| Formula | Space group | Case | Theory | Remark | Result |
|---|---|---|---|---|---|
| wurtzite gallium nitride | P6$_3$mc, #186 | substitutional lithium impurity at the gallium site next to a substitutional scandium impurity at the gallium site, charge -2 | r²SCAN | such values missed their lab check, which had only other elements | ΔE$_B$(Ga 2p) relative to the perfect crystal (initial state, mean of 2 atoms 2.8 Å from the defect centre) -0.94 eV; Ga 2p XPS binding energy shift from the pristine host (initial-state approximation, one atom 3.9 Å away from the defect center) -0.82 eV; ΔE$_B$(Ga 2p) relative to the perfect crystal (initial state, mean of 2 atoms 4.1 Å from the defect centre) -0.92 eV; ΔE$_B$(Ga 2p) relative to the perfect crystal (initial state, mean of 2 atoms 4.5 Å from the defect centre) -0.91 eV |
| zincblende gallium arsenide | F$\bar{4}$3m, #216 | substitutional carbon impurity at the arsenic site next to a substitutional sulfur impurity at the arsenic site, charge 0 | r²SCAN | such values missed their lab check, which had only other elements; one k-point can split like atoms by about 0.3 eV | Ga 2p XPS binding energy shift from the pristine host (initial-state approximation, one atom 1.3 Å away from the defect center) 0.37 eV; ΔE$_B$(Ga 2p) relative to the perfect crystal (initial state, mean of 2 atoms 2.9 Å from the defect centre) -0.10 eV; ΔE$_B$(Ga 2p) relative to the perfect crystal (initial state, mean of 2 atoms 3.2 Å from the defect centre) 0.42 eV; Ga 2p XPS binding energy shift from the pristine host (initial-state approximation, one atom 3.9 Å away from the defect center) -0.07 eV; Ga 2p XPS binding energy shift from the pristine host (initial-state approximation, one atom 4.2 Å away from the defect center) 0.54 eV; ΔE$_B$(Ga 2p) relative to the perfect crystal (initial state, mean of 2 atoms 5.8 Å from the defect centre) -0.12 eV |